compound & system & theory & remark & result \\
\hline
SiBrCH3* dissociation to CH3* and SiBr* on the silicon-terminated hexagonal MoSi2(10-11) surface & - & RPBE//rev-vdW-DF2 & not checked against measurements & ΔrE for separately adsorbed species -0.25 eV \\
MoCl4* + Si(CH3)3* → MoCl3* + SiCl(CH3)3* on Mo(110) & - & RPBE//rev-vdW-DF2 & this method puts whole depositions too far uphill & ΔrE for separately adsorbed species 1.05 eV \\
elementary step CH2* → CH* + H* at the Ni/Si-terminated (111) surface of NiSi & - & RPBE//rev-vdW-DF2 & not checked against measurements & ΔrE for separately adsorbed species 0.05 eV \\
step in which adsorbed CH3N(C)CH2C(CH2)O and adsorbed O react to give adsorbed CH3N(C)CH2C(CH)O and adsorbed OH on Ni(111) & - & RPBE//rev-vdW-DF2 & not checked against measurements & ΔrE for separately adsorbed species 0.30 eV \\
bare W(110) surface & reaction HfCp(NMe2)3 → Hf(C5H5)(NMe2)2* + NMe2* (HfCp(NMe2)3 = (cyclopentadienyl)tris(dimethylamido)hafnium) at a full inhibitor layer of butyl(dimethylamino)dimethylsilane (bound by SiMe2(nBu)(NMe2) → SiC8H20N* + ½ H2; 2.0 per nm²), less one molecule per cell,, 1.48 nm² supercell & r²SCAN+rVV10 & not checked against measurements; other bonds change too & energy of the adsorbed products relative to the separated reactants -2.37 eV \\
reaction (MeCp)* + O* → cyclo[C(CH2)CHCHCHCH]* + OH* on Rh(111) & - & RPBE//rev-vdW-DF2 & not checked against measurements & ΔrE for separately adsorbed species 0.09 eV \\
SiClI3(ads) → SiI3(ads) + Cl(ads) on Si-terminated NbSi2(10-12) & - & r²SCAN+rVV10//rev-vdW-DF2 & not checked against measurements & ΔrE for separately adsorbed species -1.43 eV \\
Ru(cyclo-C(CH2)CHCHCHCH)* → Ru* + cyclo-C(CH2)CHCHCHCH* on Ru(0001) & - & rev-vdW-DF2 & this method puts whole depositions too far uphill & ΔrE for separately adsorbed species -0.51 eV \\
amorphous Al2O3 surface with an OH density of 7.2 nm⁻² & reaction O-H* + SiMe(NMe2)3 → O-SiMe(NMe2)2* + HNMe2 (SiMe(NMe2)3 = tris(dimethylamino)(methyl)silane), 1.11 nm² supercell & HSE06-D3(BJ)//r²SCAN+rVV10 & not checked against measurements; one patch of a glass that a learned potential made; the slab has a lower form & energy of the separated products relative to the separated reactants -1.25 eV \\
methyl-functionalized amorphous SiO2 (model of SiOCH) with 2.8 Si-CH3/nm² and 1.4 OH/nm² & reaction O-H* + SiH(NMe2)3 → O-SiH(NMe2)2* + HNMe2 (SiH(NMe2)3 = tris(dimethylamino)silane), 1.45 nm² supercell & rev-vdW-DF2//r²SCAN+rVV10 & not checked against measurements; one patch of a glass that a learned potential made; the gaseous product is hardly bound there; the slab may have a lower form & energy of the adsorbed products relative to the separated reactants -0.56 eV \\
the reaction CoCp2* → Co(cyclo[CCHCHCHCH])(Cp)* + H* on Al/Co-terminated CoAl(110) & - & r²SCAN+rVV10//rev-vdW-DF2 & this method puts whole depositions too far uphill; the program warned about an electronic state; the energy of spin polarization is rev-vdW-DF2's; the slab's lower magnetic state isn't used & ΔrE for separately adsorbed species -1.74 eV \\
elementary step CH3OH* → CH3O* + H* at the Al/Rh-terminated (110) surface of RhAl & - & r²SCAN+rVV10//rev-vdW-DF2 & not checked against measurements & ΔrE for separately adsorbed species -0.80 eV \\
reaction Ti(CH3)2Cp2* → Ti(cyclo[CCHCHCHCH])(CH3)2(Cp)* + H* on Si-terminated TiSi(210) (axes b < c < a) & - & RPBE//rev-vdW-DF2 & this method puts whole depositions too far uphill & ΔrE for separately adsorbed species 0.38 eV \\
amorphous TiO2 surface with an OH density of 4.1 nm⁻² & reaction Mo(cht)(CO)3 → Mo(cht)(CO)2* + CO (Mo(cht)(CO)3 = tricarbonyl(cycloheptatriene)molybdenum), 1.46 nm² supercell & HSE06-D3(BJ)//r²SCAN+rVV10 & not checked against measurements; one patch of a glass that a learned potential made & energy of the adsorbed products relative to the separated reactants -0.04 eV; energy of the separated products relative to the separated reactants 0.18 eV; product desorption energy 0.22 eV \\
cleavage of hydrogen from surface-bound CH3CH2CH3, with CH3CH2CH2 and H both staying adsorbed, on C54-TiSi2(111) terminated by silicon & - & optB88-vdW//rev-vdW-DF2 & not checked against measurements & ΔrE for separately adsorbed species 0.20 eV \\
the reaction SiN* → N* + Si* on Al-terminated γ-TiAl(110) & - & rev-vdW-DF2 & not checked against measurements & ΔrE for separately adsorbed species -0.08 eV \\
amorphous HfO2 surface with an OH density of 6.7 nm⁻² & reaction O-H* + Hf(NMe2)4 → O-Hf(NMe2)3* + HNMe2 (Hf(NMe2)4 = tetrakis(dimethylamido)hafnium) at a full inhibitor layer of hexamethyldisilazane (bound by SiMe3(NHSiMe3) + H* → SiC3H9* + SiC3H11N; 2.5 per nm²), 1.19 nm² supercell & rev-vdW-DF2//r²SCAN+rVV10 & not checked against measurements; a surface atom is drawn up, over an unknown barrier; one patch of a glass that a learned potential made & energy of the adsorbed products relative to the separated reactants -0.38 eV; energy of the separated products relative to the separated reactants -0.01 eV \\
transfer of a single chlorine atom from adsorbed Al(CH3CH(CH2)CH3)Cl2 to the aluminum-terminated Al3Ti(110) surface leaving adsorbed Al(CH3CH(CH2)CH3)Cl & - & r²SCAN+rVV10//rev-vdW-DF2 & this method puts whole depositions too far uphill & ΔrE for separately adsorbed species 0.22 eV \\
surface reaction AlI* + H* = Al* + HI* on the Al/Sc-terminated (111) facet of Al3Sc & - & RPBE//rev-vdW-DF2 & this method puts whole depositions too far uphill & ΔrE for separately adsorbed species 1.76 eV \\
Mo(NH2)I4* decomposition to Mo(NH)I4* + H* over Mo/N-terminated β-Mo2N(001) & - & r²SCAN+rVV10//rev-vdW-DF2 & this method puts whole depositions too far uphill; a pose with a barely broken bond is lower; close to its periodic image, so may depend on the cell's size & ΔrE for separately adsorbed species 0.27 eV \\
elementary step SiHI2* → SiI2* + H* at the Co/Si-terminated (100) surface of CoSi & - & r²SCAN+rVV10//rev-vdW-DF2 & not checked against measurements; the slab's lower magnetic state isn't used & ΔrE for separately adsorbed species 0.01 eV \\
AlH(CH3)Cl(ads) → AlH(CH3)(ads) + Cl(ads) on Al-terminated RuAl(100) & - & r²SCAN+rVV10//rev-vdW-DF2 & this method puts whole depositions too far uphill & ΔrE for separately adsorbed species 0.73 eV \\
amorphous Si3N4 with F and NH surface densities of 4.3 and 4.3 nm⁻², respectively & reaction N-H* + Ru(tmm)(CO)3 → N-Ru(CO)3(tmm·H)* (Ru(tmm)(CO)3 = tricarbonyl(trimethylenemethane)ruthenium), 1.16 nm² supercell & optB88-vdW//r²SCAN+rVV10 & not checked against measurements; its edge-sharing tetrahedra may be unusually reactive; one patch of a glass that a learned potential made; the slab has a lower form & energy of the adsorbed products relative to the separated reactants -0.55 eV \\
O* + HF* → F* + OH* on Co(0001) & - & RPBE//rev-vdW-DF2 & not checked against measurements & ΔrE for separately adsorbed species -0.29 eV \\